DFT results

r²SCAN predicts that Ru substituting for Ni at the Σ5 (310)[001] symmetric tilt grain boundary in NiAl with the CsCl structure (substituting on the most compressed Ni site, one solute atom per 0.78 nm²) (remark: not checked against measurements) has a solute segregation energy, referenced to a substitutional site in bulk NiAl (negative values favour segregation) of 0.02 eV.